Computed values

crystal, symmetry, theory, mean distance d_avg of the 4 nearest atoms from the Fe site [Å]
LiFeO2, P2/c, DFT-PBEsol, 1.947